DFT results

Boltzmann transport with scattering in proportion to the density of states (r²SCAN's bands fitted to HSE06's, with spin-orbit coupling) gives orthorhombic PtGeTe (space group Pca2₁) a S (undoped, T = 600 K, τ⁻¹ ∝ DOS) of 88 uV/K, a thermoelectric power for 10²¹ electrons/cm³ at 600 K assuming a relaxation time inversely proportional to the density of states of -16 uV/K and a thermopower at 600 K for hole doping of 10²¹ cm⁻³ in the DOS scattering model of 29 uV/K.
Boltzmann transport with scattering in proportion to the density of states (r²SCAN's bands fitted to HSE06's, with spin-orbit coupling) gives tetragonal CdSb₂ (space group I4₁22) (temperature: 600, bands: hse06) a S (undoped, T = 600 K, τ⁻¹ ∝ DOS) of -301 uV/K.
Boltzmann transport with scattering in proportion to the density of states (r²SCAN's bands fitted to HSE06's, with spin-orbit coupling) predicts that rocksalt lanthanum mononitride (temperature: 600, bands: hse06) has a S (undoped, T = 600 K, τ⁻¹ ∝ DOS) of -516 uV/K.